Calculated properties

compound & symmetry & theory & result \\
\hline
La6TeSe3S2 & C2/m, #12 & r2SCAN+rVV10 & imaginary part of the interband dielectric function at 3 eV 2.1; imaginary part of the interband dielectric function at 5 eV 7.3 \\
GaSnON & Pca21, #29 & r2SCAN+rVV10 & mean Bader basin volume V_Bader of Ga 9.1 Å^3; mean Bader basin volume V_Bader of Sn 25.5 Å^3; mean Bader basin volume V_Bader of O 14.3 Å^3; mean Bader basin volume V_Bader of N 13.6 Å^3 \\
NH6PO4 & I-42d, #122 & DFT-r2SCAN & average Bader charge of N -1.19 e; average Bader charge of H 0.56 e; average Bader charge of P 3.88 e; average Bader charge of O -1.52 e \\
palmierite-type Ba3Nb2O8 & R-3m, #166 & DFT-r2SCAN & shear modulus μ 27.5 GPa; elastic modulus 73.4 GPa; Poisson's ratio 0.33; crystal density 5.32 g/cm³; bulk modulus of elasticity 69.8 GPa; universal anisotropy factor A_U 0.63 \\